First-principles data

At the DD-PBE0 on HSE06 geometries level, C on O's site next to C on O's site in monoclinic ZrO2 [P21/c] (charge +1, spin 1/2, on the O site with 3 Zr at a mean 2.09 Å and the O site with 3 Zr at a mean 2.09 Å, about C1 symmetry, nucleus: Zr with 6 O at 2.04 to 2.29 Å and 1 C at 2.36 Å, 3.27 Å from the atom with the most spin) (remark: not checked against measurements) shows a ⁹¹Zr quadrupole coupling constant C_Q of -26.5 MHz.